Formula	System	Method	Remark	Result
O/InP(110) with 24.5 O atoms nm⁻² adsorbed on the originally clean surface	1.47 nm² slab cell	r²SCAN+rVV10	a rebuilt layer, which a real surface needn't reach	initial mean Bader charge of surface In later bonded to 1 added O 0.93 e; q_In from Bader analysis, averaged over surface In with 1 bonded added O, after modification 1.29 e; pre-modification average In–P back-bond distance (bonds that remain unbroken) at surface In sites that bind 1 added O 2.563 angstrom; mean d(In–P) of intact back bonds, post-modification, surface In with 1 added O 2.528 angstrom
reaction Ru(PhEt)(chd)* → Ru(chd)* + PhEt* on Ru(10-15) precovered with 5.9 CO per nm²	1.69 nm² cell, PhEt: ethylbenzene, chd: 1,3-cyclohexadiene	RPBE//rev-vdW-DF2	the clean surface's value is doubtful	TS energy shift, covered minus clean surface, gas-referenced 2.91 eV